Simulation summary

According to PBEsol, the (100) surface of intermetallic Ta5Co (C2/m) (9.6-Å-thick slab) has a net spin moment of 0.14 μ_B/atom.

At the BEEF-vdW level, cobalt gallium germanide (CoGaGe) (P4/nmm) shows a net spin moment of 0.17 μ_B/atom.

According to r2SCAN, the (10-10) surface of intermetallic CoPtCu4 (P-3m1) (13.5-Å-thick slab) has a net spin moment of 0.30 μ_B/atom.

At the WC level, barium manganese ruthenium phosphide (BaMnRuP2) (I-4m2) shows a net spin moment of 0.32 μ_B/atom.

At the PBEsol level, the (100) surface of barium copper cobalt fluoride (BaCuCoF6) (C2) (5.6-Å-thick slab) shows a net spin moment of 0.44 μ_B/atom.

According to PBEsol+U, NaFeO6I (P312) has a net spin moment of 0.44 μ_B/atom.

At the PBEsol level, the (11-20) surface of KCrSeTe (R3m) (3.9-Å-thick slab) shows a net spin moment of 0.75 μ_B/atom.

At the vdW-DF2 level, a (010) film of silver manganese fluoride (Ag3MnF7) (slab thickness of about 11 Å, indexed in the ordered cell, Ag atoms nearest the surface replaced with Cu) shows a net spin moment of 0.27 μ_B/atom.